GGA-PBEsol run on GeNTi3 (Cmcm), neutral N interstitial (N_{i}), 30-atom cell finished: D(E) averaged from about 0.4 eV below to about 0.4 eV above EF = 0.540 states/eV per atom